Q: What does optB88-vdW give for iodine replacing tellurium in stannite Cu2HgSnTe4 (1 in every 16 substituted) (remark: doubtful: it includes the strain energy of another functional's geometry)?
A: The substitution energy is -0.31 eV.

Q: What does r²SCAN give for cobalt replacing iron in Fe3 Ge2 (space group C2/m) (1 in every 18 substituted)?
A: The a-axis length is 8.687 Å, the unit cell dimension b is 5.024 Å, the unit-cell edge length c is 6.926 Å, the average distance from the impurity site to the 11 nearest atoms is 2.540 Å and the lattice volume change on a per-atom basis is 0.022 %.

Task: estimate the MACE-MPA-0 (machine-learned potential) result for Al2 Co3 Ti1 (space group P4/mmm).
Answer: lowest zone-center optical phonon frequency (negative if imaginary) 140.2 cm-1

Q: What does PBEsol give for As2 Au1 Cs3 K2 (space group R-3m) (remark: doubtful)?
A: The hole eff. mass (directional harmonic avg.) is 1.006 m_0.

Task: estimate the r²SCAN result for a (11-20)-oriented surface of Ag1 As2 Rb5 (space group R-3m) (8.9 Å slab).
Answer: electron affinity (EA) 2.31 eV

Q: What does PBEsol give for an isolated sheet of Cl2 Ge1 Y2?
A: The calculated energy gap between occupied and unoccupied states is 0.000 eV.

Q: What does r²SCAN give for a neutral Ga-on-Ge antisite in LaIr2GaGe (space group P4/nmm) (30-atom cell, from the pure elements)?
A: The formation enthalpy is 0.14 eV.

Task: estimate the PBEsol result for a neutral Sr vacancy (site 2 of 2) in Sr3NbAl2O9 (space group P-3m1) (45-atom cell).
Answer: average DOS within approximately ±0.4 eV of the Fermi level 0.451 states/eV per atom

Task: estimate the TASK result for Fe1 Li1 O6 Sn2 (space group C2/c) (remark: not the ground state).
Answer: magnetic moment 0.50 μB per atom

Q: What does HSE06+D3 give for an isolated sheet of Ga1 Rh1 Se3 (space group P2_1/m) (2-layer stack)?
A: The calculated energy band gap is 1.64 eV.

Q: What does r²SCAN give for an isolated sheet of Mo3 S10 Ti2 (space group Cm) (2-layer stack)?
A: The average DOS within approximately ±0.2 eV of the Fermi level is 0.316 states/eV per atom.

Task: estimate the HSE06 result for a sheet of HMnCl3 (space group P-1) (2 layers) (remark: not the ground state).
Answer: ionisation energy 7.46 eV

Q: What does HSE06 give for the (11-20) surface of Pt2NiAgAl6 (space group P3m1) (8.4 Å film)?
A: The calculated energy band gap is 0.00 eV.

Task: estimate the PBEsol result for a neutral silicon vacancy (site 1 of 2) in ordered Sr0.5Ca0.5IrSi (space group P4mm) (periodic cell with 24 atoms).
Answer: average DOS within approximately ±0.4 eV of the Fermi level 0.519 states/eV per atom

Task: estimate the r²SCAN result for antimony replacing silicon in monoclinic Cu2SiS3 (space group Cc) (1 in every 6 substituted).
Answer: a-axis length 6.337 Å, unit cell dimension b 11.10 Å, unit-cell edge length c 6.504 Å, average distance from the impurity site to the 4 nearest atoms 2.564 Å and lattice volume change on a per-atom basis 3.115 %

Q: What does HSEsol give for a (1 0 0)-oriented surface of Cu1 In1 Mg2 S4 (space group I-42m) (14.0 Å slab)?
A: The electron affinity (EA) is 3.60 eV.